Computed values

monoclinic lithium aluminum gallium sulfide Li3Al2GaS6 (Cm) by DFT-HSE06 -> E_mix (ref. LiAlS2 and LiGaS2, both R3m) 0.310 meV atom⁻¹